Simulation summary

According to r2SCAN on r2SCAN+rVV10 geometries, HfS2 (P-3m1) with 11.1% Re substitution for Hf (1.7×10²¹ cm⁻³) (bulk layered host at its undoped r2SCAN+rVV10 lattice constants, regularly spaced neutral dopants, without spin-orbit effects) (remark: not checked against measurements) has an average minority-spin Re d-level energy in the conduction band above the valence-band edge of 1.46 eV, a minority-spin Re d resonant band minimum in the conduction band relative to the VBM of 1.15 eV, an upper edge of the minority-spin Re d resonance in the conduction band relative to the VBM of 1.73 eV, an occupancy of the minority-spin Re d resonance in the conduction band of 0.0 % and a minority-spin Re d conduction-band level weight on Re of 54 %.